| Compound | Symmetry | System | Functional | Remark | Formation energy [eV] |
|---|---|---|---|---|---|
| YSc2Al2N5 (yttrium scandium aluminum nitride) | C2/m | neutral H at an interstitial site (H_i), supercell size: 30 atoms, reference: pure elements | PET-OMat-S (machine-learned potential) | - | 2.30 |
| HgBa2CuO4 (mercury barium copper oxide) | P4/mmm | neutral O vacancy defect (VO) (5-fold site), supercell size: 32 atoms, reference: pure elements | r2SCAN meta-GGA | - | 2.30 |
| ordered Cd0.5Zn0.5O | P3m1 | neutral Cd vacancy defect (VCd), supercell size: 36 atoms, reference: pure elements | AM05 | doubtful: it includes the strain energy of another functional's geometry | 4.94 |
| NbO (niobium oxide) | Pm-3m | neutral O vacancy defect (VO), O-rich limit, 24-atom supercell | r2SCAN meta-GGA | - | 6.23 |
| LaYAl2O6 (lanthanum yttrium aluminum oxide) | R32 | neutral O vacancy defect (VO) (5-fold site), supercell size: 40 atoms, reference: pure elements | DFT (PBE) | - | 6.25 |
| ordered Ga0.25Al0.75N | C222 | neutral Ga vacancy defect (VGa), biaxially strained by -2.4% in the (110) plane ({100} in cubic notation), cell of 32 atoms, elemental reference states | DFT (PBEsol) | - | 7.61 |
| LiAg2Al intermetallic | Fm-3m | neutral Li vacancy defect (VLi), supercell size: 32 atoms, reference: pure elements | DFT (PBE) | - | 1.32 |
| InGaZnO4 (indium gallium zinc oxide) | R3m | neutral O vacancy defect (VO) (next to 1 Ga and 3 Zn), supercell size: 28 atoms, reference: pure elements | DFT (PBE) | doubtful: it includes the strain energy of another functional's geometry | 4.21 |